InGa2Al4P7 (space group Imm2); DFT-PBEsol; electron band mass 0.37 m0
SnO (space group Cmce); DFT (LDA); electron band mass 0.29 m0
Ga4Al2AsSb5 (space group C2), +0.5% biaxial strain in the (001) plane; DFT-r2SCAN; electron band mass 0.05 m0
MgZn4S3Se2 (space group Imm2); DFT-PBEsol; electron band mass 0.15 m0
thiourea (CH4N2S) phase VI (space group Pnma), at 2 GPa; rVV10; electron band mass 1.66 m0
In3Sc2N5 (space group C2/m); AK13; electron band mass 0.23 m0
AgCuBi2O2Se2 (space group P-4m2); TASK; electron band mass 0.22 m0
AgMgPS2O2 (space group C2); DFT-r2SCAN; electron band mass 0.39 m0